Simulation summary

compound	symmetry	system	functional	result
Mo3Ir	Pm-3n	+2.4% biaxial strain in the (001) plane, other dimensions held	MACE-MPA-0 (machine-learned potential)	strain-induced change in total energy 26.77 meV/atom; mean in-plane normal stress in the tension-positive convention 10.51 GPa
hafnium niobium chromium nitride Hf2Nb2CrN5	R3m	-1.5% isotropic strain within the (0001) plane	SevenNet-0 (machine-learned potential)	strain-induced change in total energy 3.876 meV/atom; mean in-plane normal stress in the tension-positive convention -3.356 GPa
ilmenite-type MgSiO3	-	+2% strain along [0001], no Poisson relaxation	PET-OMat-S (machine-learned potential)	strain-induced change in total energy 3.680 meV/atom; uniaxial stress (tension positive) 6.336 GPa
cadmium zinc selenide Cd2ZnSe3	I-4m2	+2% isotropic strain within the (001) plane	Stillinger-Weber (force field)	strain-induced change in total energy 6.240 meV/atom; mean in-plane normal stress in the tension-positive convention 1.885 GPa